| Crystal | Symmetry | Case | Theory | Remark | Result |
|---|---|---|---|---|---|
| TiVZn4 | P4/mmm | (110) surface, 3.8 Å film | DFT-HSE06 | doubtful | E_vac − EF 3.95 eV |
| VB2F8 | C2/m | - | r2SCAN+D3(BJ) | - | a 9.464 Å; b-axis lattice constant 5.868 Å; lattice parameter c 4.796 Å |
| SrTlO2Br | P21/m | (010) slab, t_film = 6.5 Å | HSE03 | doubtful: it includes the strain energy of another functional's geometry | specific surface energy 0.36 J m⁻² |
| BaMgCu | P4/nmm | (100) slab, t_film = 10.8 Å | DFT-PBEsol | - | specific surface energy 0.66 J m⁻² |
| InGa2P2Sb | Imm2 | (010) slab, t_film = 8.2 Å | optB88-vdW | doubtful: it includes the strain energy of another functional's geometry | specific surface energy 0.67 J m⁻² |
| BiSb3SeTe5 | - | 2D sheet | DFT-r2SCAN | doubtful | electron affinity 4.11 eV |
| Ba2ThS6 | P42/nmc | (100) slab, t_film = 5.5 Å | DFT-PBEsol | - | specific surface energy 0.46 J m⁻² |
| In9Ga3SbSe11 | P3 | far pair | HSE06+D3(BJ) | - | computed HOMO-LUMO energy gap ΔEHL 0.000 eV |